According to HSE06, Bi₂O₂Te (I4/mmm) ([110] axis strained uniaxially by +0.5%) has a theoretical electronic band gap of 0.3 eV. According to r²SCAN, Na₃TaF₈ (C2/c) (+2% equibiaxial strain in (100)) has a theoretical electronic band gap of 5.5 eV.